Within PBEsol, layered-hexagonal Al₀.₇₅Sc₀.₂₅N (constrained flat) with O at a 12.5% anion-site fraction and cation vacancies at a 4.17% cation-site fraction for charge balance (stress-free, one quasi-random Al34Sc12N42O6 cell) (remark: not checked against measurements) is found to have an a-axis length of 3.409 Å and a lattice parameter c of 4.210 Å.
Within PBEsol, ZrO₂:Ce (Pca2₁, Ce on 6.25% of cation sites) ((001) film at -3% biaxial strain, one quasi-random Zr30Ce2O64 cell) (remark: not checked against measurements) is found to have an a-axis length of 5.115 Å, a unit-cell dimension along the b axis of 4.925 Å and a lattice parameter c of 5.211 Å.
Within r²SCAN, Gd,Ta-codoped polar orthorhombic HfO₂ (Pca2₁) with 12.5% Gd and 12.5% Ta on the cation sites (stress-free, one quasi-random Hf24Gd4Ta4O64 cell) (remark: not checked against measurements) is found to have an a-axis length of 5.276 Å, a unit-cell dimension along the b axis of 5.067 Å and a lattice parameter c of 5.096 Å.
wurtzite GaN with Sc on 66.7% of the cation sites (stress-free, one quasi-random Sc32Ga16N48 cell) was studied in HSE06, where its a-axis length equals 3.550 Å and its lattice parameter c equals 4.648 Å.